First-principles data

## HfO2 (Pca21), Sr on Hf's site next to Sr on Hf's site, charge 0, spin 1, about C1 symmetry, nucleus: Sr with 8 O at 2.32 to 3.02 Å, part of the defect, 2.32 Å from the atom with the most spin
DD-PBE0 on HSE06 geometries results
remark: the electron may be partly the host's own; the isotropic part lacks core polarization
a_iso(⁸⁷Sr): -11.2 MHz
b(⁸⁷Sr) (hyperfine convention A∥ = a + 2b): -3.42 MHz

## ordered Hf0.5Zr0.5O2 (Pc), complex of a substitutional Sr impurity at the Hf site and a substitutional C impurity at the O site (Sr_Hf–C_O), polar orthorhombic phase, Hf and Zr in alternate (001) planes, charge -1, spin 1/2, on the O site with 2 Hf and 1 Zr at a mean 2.11 Å, about C1 symmetry, nucleus: Sr with 7 O at 2.36 to 3.06 Å and 1 C at 2.61 Å, part of the defect, 2.61 Å from the atom with the most spin
HSE06 results
remark: the isotropic part lacks core polarization
a_iso(⁸⁷Sr): 3.62 MHz
b(⁸⁷Sr) (hyperfine convention A∥ = a + 2b): -0.71 MHz